crystal  symmetry  theory  result
Ca2InSnN  P4/mmm  r²SCAN  first-neighbor distance r(In–N) 2.34 angstrom; first-neighbor distance r(Ca–N) 2.41 angstrom; first-neighbor distance r(Ca–Sn) 3.36 angstrom
CaSn4Te5  #71  r²SCAN+rVV10  bandgap pressure coefficient αP -58.6 meV/GPa; calculated dE_g/d ln V 2.69 eV; calculated direct band gap deformation potential ∂Eg,dir/∂ln V 2.87 eV; bulk modulus 45.9 GPa
CuAu3Ga  #2  r²SCAN  per-atom electron population of the occupied Ga(4p) states 2.6; centroid of the occupied Ga 4p PDOS (EF = 0) -4.37 eV
Cr2CoB2  Immm  r²SCAN  Re εr at 633 nm wavelength 0.14; imaginary relative permittivity (2nk) at 633 nm 32
Y3Sc7  #12  r²SCAN  net spin moment 0.0 μB per atom
La5AuGa2  I4/mcm  r²SCAN  μ0M 0.041 T; spin polarization at EF -14 %
LaAl4  #139  r²SCAN  per-atom electron population of the occupied La(5d) states 2.3; centroid of the occupied La 5d PDOS (EF = 0) -2.44 eV; per-atom electron population of the occupied La(4f) states 0.2; centroid of the occupied La 4f PDOS (EF = 0) -1.31 eV; per-atom electron population of the occupied Al(3p) states 2.1; centroid of the occupied Al 3p PDOS (EF = 0) -3.46 eV
Cs4KLiGa2F12  R-3m  r²SCAN shifted to the HSE06 gap  refractive index extrapolated to infinite wavelength 1.48; electronic contribution to the dielectric constant 2.20; real part of the complex refractive index at 589 nm 1.49; birefringence Δn at long wavelengths 0.001; birefringence at 589 nm 0.001; νd 95
Sc2TiGa9  #123  r²SCAN  reflectivity at 450 nm 62 %; reflectivity at 550 nm 66 %; reflectivity at 633 nm 63 %; reflectivity at 650 nm 62 %
Na2Cr2NpS6  #12  r²SCAN  single-crystal elastic constant C11 110 GPa; single-crystal elastic constant C12 34.7 GPa; single-crystal elastic constant C13 16.8 GPa; single-crystal elastic constant C22 109 GPa; single-crystal elastic constant C23 23.4 GPa; single-crystal elastic constant C33 59.5 GPa
C13H12BF2N3  #2  r²SCAN + spin-orbit coupling  valence-band spin splitting 0.00 meV; linear-in-k valence-band spin-splitting parameter 0.00 eV Å; conduction-band spin splitting Δc 0.00 meV; spin-splitting coefficient αCB 0.00 eV Å
Ti3IrN  #74  r²SCAN  unscreened free-electron (Drude) plasma energy 3.14 eV; minimum unscreened plasma energy over polarizations 2.82 eV; lowest plasmon energy 12.93 eV; solar absorptivity of the opaque material 47 %; visible light transmission (VLT) through a 10 nm film 31 %; spectral width of the hyperbolic regime 0.00 eV